Simulation summary

Calculations on gaseous InF3(OMe2)⁻ (doublet, in loosely held pieces, anion of: (dimethyl ether)trifluoroindium) with ωB97X-D3(BJ) yield a zero-point vibrational energy of 2.331 eV.
Calculations on gaseous InBr3(PMe3)⁺ (doublet, in loosely held pieces, cation of: tribromo(trimethylphosphine)indium) with ωB97X-D3(BJ) yield a zero-point vibrational energy of 3.174 eV.
Calculations on gaseous H2O⁺ (doublet, cation of: water) with ωB97X-D3(BJ) yield a zero-point vibrational energy of 0.510 eV.
With ωB97X-D3(BJ), we obtain for gaseous OsF2⁻ (quartet, anion of: osmium difluoride) a zero-point vibrational energy of 0.091 eV.
With ωB97X-D3(BJ), we obtain for gaseous V(NMe2)2⁺ (triplet, cation of: bis(dimethylamido)vanadium) a zero-point vibrational energy of 4.475 eV.
Calculations on gaseous Hf(NMe2)3(OiPr) (name: tris(dimethylamido)(isopropoxo)hafnium) with ωB97X-D3(BJ) yield a zero-point vibrational energy of 9.345 eV.
With ωB97X-D3(BJ), we obtain for gaseous POF⁺ (doublet, cation of: fluorooxophosphorus) a zero-point vibrational energy of 0.156 eV.
Calculations on gaseous MoCl2(OH)⁻ (quintet, anion of: dichloro(hydroxo)molybdenum) with ωB97X-D3(BJ) yield a zero-point vibrational energy of 0.404 eV, a lowest harmonic frequency of 63 cm^-1 and a highest vibrational frequency in the harmonic approximation of 3846 cm^-1.